At the r2SCAN+rVV10 level, SiHCl3 adsorbate on β-phase Si3N4(0001) with 6.0 F and 6.0 NH per nm² (adsorbed as the whole molecule, 0.67 per square nanometre) shows a shortest nonbonded distance from adsorbate Si to surface F of 3.08 Å, a largest change in Si-H bond length on adsorption of -0.013 Å and a largest change in Si-Cl bond length on adsorption of 0.008 Å.

According to r2SCAN+rVV10, Si2H6 adsorbed on Si(100)-(2×1), with one F on each dimer atom (coverage 0.85 per nm², intact) (remark: at best metastable, as a reacted form is lower in r2SCAN+rVV10) has a shortest nonbonded distance from adsorbate Si to surface F of 2.95 Å, a largest change in Si-Si bond length on adsorption of 0.014 Å and a largest change in Si-H bond length on adsorption of 0.012 Å.